* Cu4NaSe3 in P4/mmm: r2SCAN (remark: doubtful) lattice constant c 9.708 Å